UppASD on a fit to orders in HSE06 predicts that monoclinic CuNiO2 (C2/m) has an antiferromagnetic ordering temperature T_N taken for the spin dynamics of 511 K, a highest magnon frequency at 300 K of 49.0 THz and a linewidth of the highest-frequency magnons at 300 K of 4.0 THz.

UppASD on a fit to orders in HSE06 predicts that tetragonal Ca2CuFeO3S (P4/nmm) has an antiferromagnetic ordering temperature T_N taken for the spin dynamics of 474 K, a highest magnon frequency at 300 K of 18.4 THz and a linewidth of the highest-frequency magnons at 300 K of 1.9 THz.

UppASD on a fit to orders in HSE06 predicts that brownmillerite Sr2Fe2O5 (Ima2) has an antiferromagnetic ordering temperature T_N taken for the spin dynamics of 766 K, a highest magnon frequency at 300 K of 20.6 THz and a linewidth of the highest-frequency magnons at 300 K of 1.1 THz.

UppASD on a fit to orders in HSE06 predicts that LiMnAs (P4/nmm) has an antiferromagnetic ordering temperature T_N taken for the spin dynamics of 850 K, a highest magnon frequency at 300 K of 39.0 THz and a linewidth of the highest-frequency magnons at 300 K of 1.8 THz.